DFT results

r²SCAN predicts that Mg₂CaNAs [P4/mmm] has an electron effective mass m* of 0.07 m_0.